With DFT-r2SCAN, we obtain for the (001) surface of CsBaNbS4 [P21/m] a VBM depth below vacuum of 4.64 eV.